## amorphous Si3N4 with surface densities of 4.3 NH2 and 4.3 NH per nm², (cyclopentadienyl)tris(dimethylamido)hafnium adsorbed on a full inhibitor layer of CF3COOH (bound by CF3COOH + NH2* → C2O2F3* + NH3; 3.4 per nm²), 1.16 nm² cell
ωB97M-V//r²SCAN+rVV10 results
remark: not checked against measurements; one patch of a glass that a learned potential made; the slab has a lower form
molecular adsorption energy (negative if bound): -0.90 eV

## Ta(C2H5)I4(a) → TaI4(a) + C2H5(a) at the Al-terminated Al3Ta(110) surface
harmonic transition-state theory on r²SCAN+rVV10//rev-vdW-DF2 results
remark: the same calculation in rev-vdW-DF2 missed its lab check on barriers
log10 of the forward rate constant in s⁻¹ (200 °C): 8.8
log10 of the forward rate constant in s⁻¹ (300 °C): 9.5
log10 of the forward rate constant in s⁻¹ (400 °C): 9.9
log10 of the backward rate constant in s⁻¹ (300 °C, per site at unit coverages): -0.2

## amorphous phase of InGaZnO4 (270 K/ps quench), O atom (bonded to 3 In; 2.87 Å from the defect) at an O vacancy (charge 0; the missing O was bonded to 1 In and 2 Zn; nearest metals Zn at 1.7 Å, Zn at 1.7 Å, In at 2.5 Å, Ga at 3.6 Å and Zn at 3.6 Å)
DFT (r2SCAN) results
remark: such values missed their lab check; a learned potential made the glass
quadrupole coupling C_Q of ¹⁷O: 5.37 MHz
field-gradient asymmetry η: 0.79

## Pt(111) with 0.9 Cl per nm² on its terrace, etch step *PtCl3 + *Cl → PtCl4(g) (the Pt is an adatom, and takes Cl from the terrace), 1.07 nm² cell
RPBE//r²SCAN+rVV10 results
remark: not checked against measurements; its electronic state is in doubt
activation barrier: 0.56 eV
reverse barrier (from the adsorbed products): 0.30 eV

## non-crystalline CaMgSi2O6, reaction Ca-O + H2O → Ca-OH + H-O of one molecule with one Ca-O bond, at one 2.27 Å bond picked as typical, with the attacked Ca bonded to 6 O, and the leaving O to 1 Si and 2 Ca at angles of 117° and 135° to the bond
PBE0-D3(BJ) on r²SCAN+rVV10 geometries results
remark: a learned potential made the glass; the attacked bond doesn't fully break
calculated gap of the cell at Γ (at the transition state): 6.50 eV
calculated gap of the cell at Γ (in the product): 5.96 eV

## gas-phase ion-pair formation e⁻ + GeMe2Br2 → GeMeBr2⁻ + CH3⁺ + e⁻
CCSD(T)//ωB97X-D3(BJ) results
remark: not checked against measurements
thermochemical threshold energy at 0 K: 10.14 eV

## a-Al2O3 slab with 7.2 surface OH per nm², tetrakis(dimethylamido)hafnium adsorbed on a full inhibitor layer of ethanol (bound by EtOH + OH* → C2H5O* + H2O; 5.4 per nm²), less one molecule per cell,, 1.11 nm² cell
transition-state theory on HSE06-D3(BJ)//r²SCAN+rVV10 results
remark: not checked against measurements; one patch of a glass that a learned potential made; the slab has a lower form; with estimated vibrations
Arrhenius activation energy of molecular desorption (250 °C): 0.83 eV
log10 of the rate constant of molecular desorption in s⁻¹ (150 °C): 9.2
log10 of the rate constant of molecular desorption in s⁻¹ (250 °C): 11.1
log10 of the rate constant of molecular desorption in s⁻¹ (350 °C): 12.4

## intermediate 1 in the scission of the Si-Ge bond of SiGe (cluster model Si(GeH3)3-GeH3) by HF in an aqueous medium, 3 further explicit waters, etchant at 1 mol/L, associative path; at this point: adduct
ωB97M-V/SMD//B3LYP-D4 results
Si-Ge Wiberg bond order (bond to the leaving group): 0.95
intrinsic atomic orbital charge on the central Si: 0.34 e
intrinsic atomic orbital charge on the leaving Ge: 0.22 e
Si-F Wiberg bond order (new bond): 0.26

## the gas-phase ion-pair formation e⁻ + Nb(NH2)4 → Nb(NH2)3⁺ + NH2⁻ + e⁻
PBE0-D3(BJ)//ωB97X-D3(BJ) results
remark: not checked against measurements
thermochemical threshold energy at 0 K: 9.06 eV

## elementary step CHNC(CH3)NC* + O* → CNC(CH3)NC* + OH* on Ru(10-15)
harmonic transition-state theory on optB88-vdW//rev-vdW-DF2 results
remark: the same calculation in rev-vdW-DF2 missed its lab check on barriers
log10 of the forward rate constant in s⁻¹ (200 °C, per site at unit coverages): -1.4
log10 of the forward rate constant in s⁻¹ (300 °C, per site at unit coverages): 1.3
log10 of the forward rate constant in s⁻¹ (400 °C, per site at unit coverages): 3.2
log10 of the backward rate constant in s⁻¹ (300 °C, per site at unit coverages): -0.4

## amorphous oxide with a metal composition of In:Ga:Zn = 1:2:1, hydroxyl's O at interstitial H (charge -1; with two electrons trapped on metals)
HSE06 on r²SCAN geometries results
remark: such values missed their lab check; a learned potential made the glass; some sites may ionize in a larger cell; most sites include a lasting rearrangement of the glass; most sites are probably less stable than at charge +1
size of the quadrupole coupling C_Q of ¹⁷O (mean over 16 sites): 5.85 MHz
size of the quadrupole coupling C_Q of ¹⁷O (lowest of 16 sites): 3.84 MHz
size of the quadrupole coupling C_Q of ¹⁷O (highest of 16 sites): 7.77 MHz
scatter (1σ) of the size of the quadrupole coupling C_Q of ¹⁷O (over 16 sites): 1.07 MHz
size of the quadrupole coupling C_Q of ¹⁷O (mean over the 3 sites where it's bonded to 1 Ga and 1 Zn): 6.61 MHz
size of the quadrupole coupling C_Q of ¹⁷O (mean over the 5 sites where it's bonded to 1 In and 1 Ga): 5.62 MHz

## a free-standing (010) film of 6 cation layers cut from polar orthorhombic (Pca21) ZrO2, polar axis c, 2×1 cell, bare
HSE06 on r²SCAN+rVV10 geometries results
remark: not checked against measurements; the k-mesh can miss a band edge
electron affinity (from the bulk band edge, mean of both faces): 3.57 eV